Compound, Symmetry, Case, Method, Remark, Result
cubic GaP, -, manganese-on-gallium substitution, HSE06, -, "nearest-neighbour Mn–P distance, charge state 0 2.39 Å; off-center displacement of Mn (charge state 0) 0.04 Å; nearest-neighbour Mn–P distance, charge state -1 2.40 Å; off-center displacement of Mn (charge state -1) 0.04 Å"
Nb4N3, No. 139, "interstitial chlorine (Cl(i)) diffusion, on the way Cl takes a site of N and pushes that atom out, in the slowest direction, within the (001) plane", r2SCAN+rVV10 + harmonic transition-state theory on rescaled r2SCAN geometries and vibrations, "not checked against measurements; the small cell strains the saddle, raising its energy; a lower path may have been missed; most of the impurity would be trapped at vacancies, so a measured diffusivity would be lower", "log₁₀[D(100 °C)/(m² s⁻¹)] -62.4; log₁₀[D(400 °C)/(m² s⁻¹)] -37.2; log₁₀[D(800 °C)/(m² s⁻¹)] -25.5; apparent activation energy of the diffusion coefficient at 400 °C 4.19 eV; log10 D0 (D0 in m²/s, T = 400 °C) -5.8"
2H-AlN, -, "hafnium-on-aluminum substitution neighboring a carbon-on-nitrogen substitution, in its lowest form at each charge", HSE06, not checked against measurements, "hydrostatic strain-induced shift in formation energy for charge state q = 0 at ΔV/V = -1.5% 223 meV; hydrostatic strain-induced shift in formation energy for charge state q = 0 at ΔV/V = +1.5% -217 meV; change in defect formation energy at -2% biaxial strain in the (001) plane for charge state 0 640 meV; change in defect formation energy at +2% biaxial strain in the (001) plane for charge state 0 -612 meV; ΔE_form (-1% strain, uniaxial stress ∥ [100], q = 0, most stable orientation) 110 meV; ΔE_form (+1% strain, uniaxial stress ∥ [100], q = 0, most stable orientation) -112 meV"
silicon-rich amorphous SiN:H network in which H makes up 13% of the atoms (Si52N56H16 cell), -, "reaction Si-N + HBr → Si-Br + H-N of one molecule with one Si-N bond, at one 1.74 Å bond picked for a low transition state and for a low product, with the attacked Si bonded to 2 N and 2 Si, and the leaving N to 1 H and 2 Si at angles of 113° and 138° to the bond", rev-vdW-DF2 on r2SCAN+rVV10 geometries, not checked against measurements; the glass is a bond-switching model, insertion energy of the intact molecule from the gas phase to a site beside the bond in the empty glass -0.31 eV